Simulation summary

Compound & Symmetry & System & Functional & Result \\
\hline
LaGd$_{3}$O$_{6}$ & Pm, No. 6 & N incorporated on the O sublattice (site 1 of 6), 1 in every 18 substituted & GGA-PBE & cell spin magnetic moment 64 μ_B; maximum local spin moment 6.790 μ_B \\
Al$_{3}$P$_{2}$As & Imm2, No. 44 & (100) slab, slab thickness = 5.8 Å & HSE06@PBE & IP 5.93 eV \\
HfSnO$_{4}$ & I4$_{1}$/a, No. 88 & - & GGA-PBEsol & theoretical VBM–CBM gap 2.83 eV \\
silicon-III & - & (001) slab, H-capped slab of thickness 6.7 Å & r²SCAN & CBM depth below vacuum 3.50 eV \\
Pd$_{3}$BiSbSe$_{2}$ & C2/m, No. 12 & - & r²SCAN & electronic density of states near the Fermi level (within about 0.4 eV) 0.316 states/eV per atom \\
luzonite Al$_{0.25}$Ga$_{0.75}$As & - & - & GGA-PBEsol & D$_{calc}$ 4.889 g/cm³; mean nearest-neighbour (NN) spacing 2.454 angstrom; a-axis lattice constant 5.667 angstrom; mean nearest-neighbour (NN) distance of arsenic for a coordination number of 4 2.454 angstrom \\
alpha-diplatinum silicide & - & Bi incorporated on the Si sublattice, 1 in every 8 substituted & GGA-PBEsol & electronic density of states near the Fermi level (within about 0.4 eV) 0.253 states/eV per atom \\
TiVSi4 & P2/c & - & PET-OMat-S (machine-learned potential) & bulk modulus 154 GPa \\